First-principles data

Compound & Space group & System & Functional & Remark & Result \\
\hline
CsIn2Sb3 & Pm & - & r²SCAN+rVV10 & with most of the surface rearranged & Wulff-averaged surface energy 0.38 J m⁻²; surface area fraction of the dominant form on the equilibrium crystal shape 32 %; flatness of the crystal's equilibrium form 1.33; equilibrium crystal shape (ECS) elongation 1.06; sphericity of the Wulff shape 0.91; ΔE_f (5 nm particle) -0.193 eV per atom \\
MoTeO6 & P21/c & - & r²SCAN & - & enthalpy of formation -1.5 eV per atom \\
Mg₂ReB₄F & R3̄m, no. 166 & - & r²SCAN & - & enthalpy of formation -0.5 eV per atom \\
RaRhAl₄ intermetallic & P4/nbm, no. 125 & (001) surface plane, different surface termination & r²SCAN & - & specific surface energy 0.7 J m⁻² \\
Li5TaO5 & C2/m & (010) surface & r²SCAN & - & ionization energy 5.7 eV \\
lithium hafnium nitride Li₂Hf₃N₄ & P6₃mc, no. 186 & - & r²SCAN & - & enthalpy of formation -1.6 eV per atom \\
NaSi₆N₄ & Cc, no. 9 & - & r²SCAN & - & mass density 2.75 g/cm^3; formation energy ΔE_cp relative to the most competing phases 63 meV/atom; cohesion energy 5.19 eV per atom \\
Ga7RhO12 & P-1 & (110) surface & r²SCAN & - & H₂ adsorption energy ΔE_ads in the molecular state from r2SCAN -0.89 eV \\
RaSmCdPSe₂ & Cmcm, no. 63 & - & r²SCAN & - & V/N 29 Å^3/atom \\
Zr4NbGe3 & I4/mcm & - & r²SCAN & - & incompressibility 139 GPa \\
silver scandium hafnium selenide AgScHfSe₄ & Pm, no. 6 & - & HSE & - & net magnetization 0.0 Bohr magnetons per atom \\
sodium thallium lanthanum selenide Na₃TlLa₄Se₈ & R3̄m, no. 166 & - & r²SCAN & - & V/N 30 Å^3/atom \\